## (100)-oriented freestanding β-Ga2O3 (C2/m) film 6 cation layers thick, hkl in the 12.2 × 3.0 × 5.8 Å setting, 2×1 supercell, unpassivated, 2 Zn-substituted Ga sites and 1 O vacancy per 35 Å² cell, dopants in the first cation layer from the surface
one-shot HSE06 on r2SCAN+rVV10 orbitals and geometries results
remark: not checked against measurements
solution energy (taking up wurtzite ZnO and giving off β-Ga2O3): 0.390 eV per Zn